Calculated properties

| Crystal | Space group | System | experiment | Theory | Remark | Surface energy [J/m^2] |
|---|---|---|---|---|---|---|
| tetragonal Sr$_4$Mg$_5$La | P4/mmm, tetragonal | (110) surface plane, 5.7-Å-thick slab | - | HSE12s | doubtful: it includes the strain energy of another functional's geometry | 0.51 |
| Pd5Te2 | C2/m | (001) surface, 11.8 Å film | - | PET-OMat-S (machine-learned potential) | doubtful: a label or description may not fit the structure that was computed | 0.59 |
| orthorhombic AlSiP$_3$ | Pnma, orthorhombic | (100) surface plane, 11.7-Å-thick slab | - | WC | doubtful: it includes the strain energy of another functional's geometry | 0.97 |
| orthorhombic YGe | Pnma, orthorhombic | (100) surface plane, 7.9-Å-thick slab | - | DFT-LDA | doubtful: it includes the strain energy of another functional's geometry | 1.78 |
| tetragonal Hf$_2$Ge | I4/mcm, tetragonal | (101) surface plane, 4.1-Å-thick slab | - | MS-B86bl | doubtful: it includes the strain energy of another functional's geometry | 2.02 |
| ZnSe | Pmmn | (100) surface, 4.0 Å film | ZnSe (F-43m): surface energy = 0.6 J/m² ((110) face, fracture energy, fracture experiments) | HSE06 hybrid DFT | - | 0.24 |
| monoclinic In$_2$Al$_3$N$_5$ | C2, monoclinic | (100) surface plane, 14.6-Å-thick slab | - | r2SCAN+D3(BJ) | - | 3.08 |
| tetragonal Rh$_4$Ni | I4/m, tetragonal | (110) surface plane, 12.5-Å-thick slab | - | PET-OMat-S (machine-learned potential) | - | 2.45 |
| hexagonal MoNiCu | P-6m2, hexagonal | (11-20) surface plane, 10.2-Å-thick slab | - | HSE06 hybrid DFT | doubtful: it includes the strain energy of another functional's geometry | 2.66 |
| rhombohedral BiGaO$_3$ | R-3, rhombohedral | (11-20) surface plane, 5.2-Å-thick slab | - | HISS | doubtful: it includes the strain energy of another functional's geometry | 0.39 |
| trigonal VMoC | P3m1, trigonal | (11-20) surface plane, 4.4-Å-thick slab | - | MACE-MPA-0 (machine-learned potential) | - | 2.92 |
| monoclinic CaBiS$_2$Br | C2/m, monoclinic | (100) surface plane, 13.2-Å-thick slab | - | DFT-LDA | doubtful: it includes the strain energy of another functional's geometry | 0.42 |
| UWC2 | Pnma | (001) surface, 11.0 Å film | - | r2SCAN meta-GGA | - | 3.15 |
| tetragonal Ti$_5$Mo$_3$ | P4/mmm, tetragonal | (110) surface plane, 11.2-Å-thick slab | - | vdW-DF3-opt2 | doubtful: it includes the strain energy of another functional's geometry | 2.27 |
| tetragonal Y$_3$AgZn$_2$ | P4/mmm, tetragonal | (101) surface plane, 13.4-Å-thick slab | - | DFT-LDA | doubtful: it includes the strain energy of another functional's geometry | 1.46 |
| tetragonal BaAg$_2$Ge$_2$ | I4/mmm, tetragonal | (100) surface plane, 6.8-Å-thick slab | - | PET-OMat-S (machine-learned potential) | - | 0.66 |
| monoclinic Ga$_3$AlAs$_2$Sb$_2$ | Cm, monoclinic | (010) surface plane, 6.3-Å-thick slab | - | r2SCAN meta-GGA | - | 0.63 |
| trigonal SrLaAg$_2$Ge$_2$ | P-3m1, trigonal | (11-20) surface plane, 4.5-Å-thick slab | - | PET-OMAD-S (machine-learned potential) | - | 0.97 |
| monoclinic YHOSe | P2$_1$/m, monoclinic | (010) surface plane, 11.8-Å-thick slab | - | DFT (PBEsol) | - | 0.70 |
| orthorhombic Rh$_5$Si$_3$ | Pbam, orthorhombic | (010) surface plane, 5.1-Å-thick slab | - | OFR2 | doubtful: it includes the strain energy of another functional's geometry | 2.12 |
| Pb6STe5 | P-3m1 | (10-10) surface, 11.7 Å film | - | optPBE-vdW | doubtful: it includes the strain energy of another functional's geometry | 0.46 |
| NaBeSb | P63/mmc | (11-20) surface, 4.1 Å film | - | r2SCAN meta-GGA | - | 0.67 |
| tetragonal Ti$_4$CoCu$_3$ | I4mm, tetragonal | (100) surface plane, 10.7-Å-thick slab | - | DFT (PBEsol) | - | 1.96 |
| tetragonal Ca$_5$ZnIn$_4$ | P4/mmm, tetragonal | (110) surface plane, 5.3-Å-thick slab | - | r2SCAN meta-GGA | doubtful: the cells may differ in a second way, such as a distortion that only some of them made, so their differences needn't come from the stated change | 0.68 |
| orthorhombic SrMg$_2$Rh | Cmcm, orthorhombic | (001) surface plane, 8.0-Å-thick slab | - | r2SCAN meta-GGA | - | 0.79 |
| NiVO4 | C2/c | (110) surface, 13.6 Å film | - | DFT (PBEsol) | - | 0.70 |
| rhombohedral Y$_2$SiSe | R-3m, rhombohedral | (10-10) surface plane, 7.0-Å-thick slab | - | r2SCAN meta-GGA | - | 1.57 |
| tetragonal Pd$_2$CuAl | I4/mmm, tetragonal | (100) surface plane, 12.0-Å-thick slab | - | DFT (PBEsol) | - | 1.84 |
| tetragonal Co$_2$Ni$_3$Cu$_2$ | I4mm, tetragonal | (100) surface plane, 3.7-Å-thick slab | - | DFT (PBEsol) | - | 2.55 |
| monoclinic Sr$_2$P$_2$O$_7$ (strontium pyrophosphate) | C2/m, monoclinic | (110) surface plane, 5.7-Å-thick slab | - | r2SCAN+D3(BJ)-ATM | - | 0.80 |
| NiCu2Al | R3m | (11-20) surface, 6.5 Å film | - | HISS | doubtful: it includes the strain energy of another functional's geometry | 1.55 |
| Ca2ZnN2 | I4/mmm | (100) surface, 3.6 Å film | - | r2SCAN meta-GGA | - | 1.01 |